| Formula | Space group | System | Method | Volume [Å³ per atom] |
|---|---|---|---|---|
| Cd1 Ir1 Sr2 | No. 8 | - | HSE06 hybrid DFT | 35.9 |
| Al2 C1 O1 | No. 115 | (001) plane strained biaxially by -1% | DFT (PBEsol) | 11.0 |